Simulation summary

DFT-PBEsol gives a melt-quenched W<sub>2</sub>C interlayer about 10 Å thick between bcc W(110) electrodes (lowest-energy of 3 small samples, layers listed bottom to top, close-packed rows parallel) (remark: the same calculation in r2SCAN missed its lab check; a learned potential made the glass; the film has reacted with the leads) a rigid work of separation at the weakest rigid cut of 6.09 J/m^2, a work of separation with relaxation, at the weakest rigid cut of 5.01 J/m^2, a rigid W<sub>sep</sub> between the lower W and the W<sub>2</sub>C of 7.04 J/m^2 and a rigid work of separation between the W<sub>2</sub>C and the upper W of 6.09 J/m^2.

DFT-r2SCAN gives the CsCl-type NiAl(110) / about 5 Å of melt-quenched TaN / CsCl-type NiAl(110) junction (the lowest in energy of 3 small samples, listed from the bottom up, close-packed rows parallel) (remark: this method missed its lab check; a learned potential made the glass; the film has reacted with the leads) a rigid work of separation at the weakest rigid cut of 2.78 J/m^2, a work of separation with relaxation, at the weakest rigid cut of 1.99 J/m^2, a rigid work of separation (between the lower NiAl and the TaN) of 2.78 J/m² and a rigid work of separation (between the TaN and the upper NiAl) of 3.23 J/m².

DFT-r2SCAN predicts that the hcp Ru(0001) / about 10 Å of melt-quenched Ta2ON / hcp Ru(0001) junction (mean of 3 small samples, listed from the bottom up, close-packed rows parallel) (remark: this method missed its lab check; a learned potential made the glass) has a rigid work of separation at the weakest rigid cut of 3.81 J/m^2 and a work of separation with relaxation, at the weakest rigid cut of 2.27 J/m^2.

DFT-r2SCAN predicts that the bcc W(110) / about 10 Å of melt-quenched W5Si3 / bcc W(110) junction (mean of 3 small samples, listed from the bottom up, close-packed rows parallel) (remark: this method missed its lab check; a learned potential made the glass; the film has at least partly crystallized; it has moments that may be an artifact) has a rigid work of separation at the weakest rigid cut of 5.00 J/m^2 and a work of separation with relaxation, at the weakest rigid cut of 3.95 J/m^2.

DFT-r2SCAN gives the fcc Cu(111) / about 10 Å of melt-quenched Ta2ON / fcc Cu(111) junction (mean of 3 small samples, listed from the bottom up, close-packed rows parallel, the two leads twinned) (remark: this method missed its lab check; a learned potential made the glass) a rigid work of separation at the weakest rigid cut of 2.87 J/m^2 and a work of separation with relaxation, at the weakest rigid cut of 2.50 J/m^2.

RPBE gives a ~10 Å melt-quenched W<sub>5</sub>Si<sub>3</sub> barrier between hcp Ru(0001) contacts (lowest-energy of 3 small samples, layers listed bottom to top, close-packed rows parallel) (remark: the same calculation in r2SCAN missed its lab check; a learned potential made the glass) a rigid work of separation at the weakest rigid cut of 4.30 J/m^2, a work of separation with relaxation, at the weakest rigid cut of 3.35 J/m^2, a rigid W<sub>sep</sub> between the lower Ru and the W<sub>5</sub>Si<sub>3</sub> of 4.53 J/m^2 and a rigid work of separation between the W<sub>5</sub>Si<sub>3</sub> and the upper Ru of 4.45 J/m^2.

DFT-PBEsol predicts that fcc Cu(111) leads across roughly 10 Å of liquid-quenched W<sub>2</sub>C (lowest-energy pick from 3 small samples, bottom up, close-packed rows parallel, leads twinned with respect to each other) (remark: the same calculation in r2SCAN missed its lab check; a learned potential made the glass) has a rigid work of separation at the weakest rigid cut of 3.26 J/m^2, a work of separation with relaxation, at the weakest rigid cut of 3.01 J/m^2, a rigid W<sub>sep</sub> between the lower Cu and the W<sub>2</sub>C of 3.50 J/m^2 and a rigid work of separation between the W<sub>2</sub>C and the upper Cu of 3.61 J/m^2.

DFT-PBEsol gives the fcc Ir(111) / about 10 Å of melt-quenched W2N / fcc Ir(111) junction (the lowest in energy of 3 small samples, listed from the bottom up, close-packed rows parallel, the two leads aligned) (remark: the same calculation in r2SCAN missed its lab check; a learned potential made the glass) a rigid work of separation at the weakest rigid cut of 4.43 J/m^2, a work of separation with relaxation, at the weakest rigid cut of 4.29 J/m^2, a rigid W<sub>sep</sub> between the lower Ir and the W<sub>2</sub>N of 6.76 J/m^2 and a rigid work of separation between the W<sub>2</sub>N and the upper Ir of 6.94 J/m^2.

DFT-r2SCAN gives the MnP-type NiSi(010) / about 10 Å of melt-quenched TiN / MnP-type NiSi(010) junction (average of 3 small cells, bottom to top, close-packed directions parallel) (remark: this method missed its lab check; a learned potential made the glass) a rigid work of separation at the weakest rigid cut of 3.13 J/m^2 and a work of separation with relaxation, at the weakest rigid cut of 2.41 J/m^2.

DFT-r2SCAN gives the hcp Ru(0001) / about 7 Å of melt-quenched RuO2 / hcp Ru(0001) junction (the lowest in energy of 3 small samples, listed from the bottom up, close-packed rows parallel) (remark: this method missed its lab check; a learned potential made the glass; the film has reacted with the leads) a rigid work of separation at the weakest rigid cut of 2.57 J/m^2, a work of separation with relaxation, at the weakest rigid cut of 1.78 J/m^2, a rigid W<sub>sep</sub> between the lower Ru and the RuO<sub>2</sub> of 5.19 J/m^2 and a rigid work of separation between the RuO<sub>2</sub> and the upper Ru of 5.26 J/m^2.

DFT-r2SCAN gives the fcc Cu(111) / about 15 Å of melt-quenched TiN / fcc Cu(111) junction (mean of 3 small samples, listed from the bottom up, close-packed rows parallel, the two leads twinned) (remark: this method missed its lab check; a learned potential made the glass; the film is partly ordered) a rigid work of separation at the weakest rigid cut of 2.06 J/m^2 and a work of separation with relaxation, at the weakest rigid cut of 1.59 J/m^2.

RPBE predicts that a melt-quenched Ti<sub>3</sub>SiN<sub>4</sub> interlayer about 10 Å thick between bcc W(110) electrodes (lowest-energy of 3 small samples, layers listed bottom to top, close-packed rows parallel) (remark: the same calculation in r2SCAN missed its lab check; a learned potential made the glass) has a rigid work of separation at the weakest rigid cut of 3.17 J/m^2, a work of separation with relaxation, at the weakest rigid cut of 1.65 J/m^2, a rigid W<sub>sep</sub> between the lower W and the Ti<sub>3</sub>SiN<sub>4</sub> of 5.88 J/m^2 and a rigid work of separation between the Ti<sub>3</sub>SiN<sub>4</sub> and the upper W of 4.99 J/m^2.

DFT-r2SCAN gives a melt-quenched W<sub>2</sub>B interlayer about 10 Å thick between bcc Mo(110) electrodes (average of 3 small cells, bottom to top, close-packed directions parallel) (remark: this method missed its lab check; a learned potential made the glass) a rigid work of separation at the weakest rigid cut of 6.06 J/m^2 and a work of separation with relaxation, at the weakest rigid cut of 5.70 J/m^2.

DFT-r2SCAN gives the C11b MoSi2(110) / about 5 Å of melt-quenched TiN / C11b MoSi2(110) junction (average of 3 small cells, bottom to top, close-packed directions parallel) (remark: this method missed its lab check; a learned potential made the glass; the film has reacted with the leads) a rigid work of separation at the weakest rigid cut of 2.95 J/m^2 and a work of separation with relaxation, at the weakest rigid cut of 2.07 J/m^2.

PBEsol on rescaled r²SCAN geometries gives (10-11) cleavage of Si<sub>3</sub>N<sub>4</sub> (P6<sub>3</sub>/m) (β-Si3N4-type structure, cut between atomic planes 0.26 Å apart, with N outermost on both sides) (remark: not checked against measurements) an unrelaxed cleavage energy (total for both faces) of 7.56 J/m^2 and an ideal cleavage strength (rigid separation, estimated at the opening where the r2SCAN stress peaks) of 59.2 GPa.

DFT-PBEsol gives the L12 Al3Sc(111) / about 5 Å of melt-quenched TaN / L12 Al3Sc(111) junction (the lowest in energy of 3 small samples, listed from the bottom up, close-packed rows parallel, the two leads aligned) (remark: the same calculation in r2SCAN missed its lab check; a learned potential made the glass; the film has reacted with the leads) a rigid work of separation at the weakest rigid cut of 2.77 J/m^2, a rigid work of separation (between the lower Al3Sc and the TaN) of 4.46 J/m² and a rigid work of separation (between the TaN and the upper Al3Sc) of 4.63 J/m².

RPBE gives a ~15 Å melt-quenched TiN barrier between hcp Ru(0001) contacts (lowest-energy of 3 small samples, layers listed bottom to top, close-packed rows parallel) (remark: the same calculation in r2SCAN missed its lab check; a learned potential made the glass) a rigid work of separation at the weakest rigid cut of 2.77 J/m^2, a work of separation with relaxation, at the weakest rigid cut of 1.58 J/m^2, a rigid W<sub>sep</sub> between the lower Ru and the TiN of 3.79 J/m^2 and a rigid work of separation between the TiN and the upper Ru of 3.49 J/m^2.

DFT-PBEsol predicts that a ~20 Å melt-quenched TaN barrier between hcp Ru(0001) contacts (lowest-energy of 3 small samples, layers listed bottom to top, close-packed rows parallel) (remark: the same calculation in r2SCAN missed its lab check; a learned potential made the glass) has a rigid work of separation at the weakest rigid cut of 4.27 J/m^2, a work of separation with relaxation, at the weakest rigid cut of 2.20 J/m^2, a rigid W<sub>sep</sub> between the lower Ru and the TaN of 4.86 J/m^2 and a rigid work of separation between the TaN and the upper Ru of 5.30 J/m^2.